Simulation summary

Compound, Symmetry, Functional, Shear modulus [GPa], E [GPa]
GaAl₁₂, P1̄, r2SCAN meta-GGA, 36, 96
Fe14Cu3Al10Si, Pmm2, r2SCAN meta-GGA, 60, 157